[r²SCAN] Ag1 Eu1 P1 (P63/mmc, #194), V_P^{×}, 24-site supercell: D(E) averaged from about 0.4 eV below to about 0.4 eV above EF = 1.568 states/eV per atom, spin polarization P close to the Fermi level = 92.92 %, total magnetic moment per cell = 56.27 Bohr magnetons, highest spin moment of any atom = 6.907 Bohr magnetons
[PBEsol+SOC] cerium gallate (CeGaO3) (Pnma, #62), (001) surface plane, film 8.1 angstroms in thickness: D(E) averaged from about 0.2 eV below to about 0.2 eV above EF = 1.496 states/eV per atom, highest spin moment of any atom = 0.496 Bohr magnetons, max. abs. orbital moment on a single atom = 0.861 Bohr magnetons
[vdW-DF3-opt2] Te3 Ti1 Zr1(010) slab (P21/m, #11), film 5.7 angstroms in thickness (remark: doubtful: it includes the strain energy of another functional's geometry): surface energy = 0.78 J m⁻²
[HSE06] BeAg2SiTe4 (I-4), Sn substituting for Si, 1 in 4: substitution energy E_sub = -0.22 eV
[HSE06] Cd2 Mg1 O6 Zn3 (P31m, #157): calculated band gap Eg = 2.26 eV
[N12] Hf3 In4(110) slab (P4/mbm, #127), film 14.3 angstroms in thickness: D(E) averaged from about 0.2 eV below to about 0.2 eV above EF = 0.820 states/eV per atom
[PBEsol] Br1 Cl1 Cs2 F12 (R-3, #148): formation energy per atom = -1.44 eV atom⁻¹
[r²SCAN] In2 Sn2 Sr3 (Immm, #71), Ge_Sn, 1 in every 10 substituted: cell parameter a = 4.596 Å, unit cell dimension b = 5.000 Å, c-axis length = 20.61 Å, average distance from the dopant site to its 2 nearest neighbors = 2.729 Å, change in average atomic volume = -1.020 %
[r2SCAN+rVV10] Cl5 Co1 Tl3 (I4/mcm, #140), Cd_Tl (8-fold site), 1 in every 12 substituted: calculated max. energy gap near EF = 1.362 eV, calculated energy of the lowest unoccupied state relative to the highest occupied state = 0.000 eV
[r²SCAN] As1 Rh1 Sr1 (P63/mmc, #194), La_Sr, 1 in every 8 substituted: cell parameter a = 4.194 Å, c-axis length = 9.042 Å, average distance from the dopant site to its 12 nearest neighbors = 3.276 Å, change in average atomic volume = -0.695 %
[r²SCAN] As1 C1 Sb2 Zr4(11-20) slab (P-3m1, #164), film 9.0 angstroms in thickness: surface energy = 1.36 J m⁻²
[r²SCAN] In2Ga3As3Sb2 (Imm2), (100) surface, 8.5 Å film: ionization energy = 4.92 eV
[r2SCAN+SOC] Au1 Cu2 Mg1 (P4/mmm, #123), N_i^{×}, 32-atom host supercell, chemical potentials taken from the elemental phases: E_form = 0.62 eV
[r2SCAN+D3(BJ)] In1 Pd2 Sr1 (R-3m, #166), V_Pd^{×}, 32-site supercell: D(E) averaged from about 0.4 eV below to about 0.4 eV above EF = 0.456 states/eV per atom
[HSE06] Au1 Co4 Na3 O8 (Imm2, #44): calculated band gap Eg = 2.40 eV
[r2SCAN+rVV10] ordered AlP0.75As0.25 (P3m1, #156), Sb_As, 1 in every 4 substituted (remark: doubtful: it includes the strain energy of another functional's geometry): substitution energy E_sub = 1.33 eV